Simulation summary

crystal & space group & theory & remark & result \\
\hline
ordered AlTa0.5Nb0.5O4 & Immm & AM05 & - & mean high-frequency relative permittivity 4.919; isotropically averaged refractive index n(λ → ∞) 2.218 \\
ordered Na0.5Li1.5SnO3 & P1 & r²SCAN & - & mean high-frequency relative permittivity 3.076; isotropically averaged refractive index n(λ → ∞) 1.754 \\
delafossite CuLaO2 & R-3m & DFT-LDA & - & mean high-frequency relative permittivity 4.816; isotropically averaged refractive index n(λ → ∞) 2.195; birefringence n∥ − n⊥ relative to the optic axis -0.091 \\
rhombohedral double perovskite TaBiBa2O6 & - & AM05 & - & mean high-frequency relative permittivity 5.614; isotropically averaged refractive index n(λ → ∞) 2.369; birefringence n∥ − n⊥ relative to the optic axis -0.022 \\
BeCdO2 & P-4m2 & PBEsol+D3(BJ)-ATM & doubtful & mean high-frequency relative permittivity 5.176; isotropically averaged refractive index n(λ → ∞) 2.275 \\
orthorhombic BaSi2 & Pnma & GGA-PBEsol & doubtful & mean high-frequency relative permittivity 14.19; isotropically averaged refractive index n(λ → ∞) 3.768 \\
AlGa3Si2O10 & Pnn2 & GGA-PBEsol & - & mean high-frequency relative permittivity 3.165; isotropically averaged refractive index n(λ → ∞) 1.779 \\
NbTaCa2O7 & Cm & r²SCAN & - & mean high-frequency relative permittivity 3.285; isotropically averaged refractive index n(λ → ∞) 1.813 \\
SrTeO4 & R-3m & GGA-PBEsol & - & mean high-frequency relative permittivity 6.494; isotropically averaged refractive index n(λ → ∞) 2.548; frequency of the lowest Γ-point optical mode (negative values denote imaginary frequencies) 40.89 cm⁻¹ \\
SnHf3O8 & P2 & GGA-PBEsol & - & mean high-frequency relative permittivity 4.743; isotropically averaged refractive index n(λ → ∞) 2.178 \\
AuAgBeSiS4 & I-4 & EV93 & - & mean high-frequency relative permittivity 6.618; isotropically averaged refractive index n(λ → ∞) 2.572; birefringence n∥ − n⊥ relative to the optic axis -0.093 \\
Hf4N4SO & Cmmm & AK13 & - & mean high-frequency relative permittivity 5.014; isotropically averaged refractive index n(λ → ∞) 2.239 \\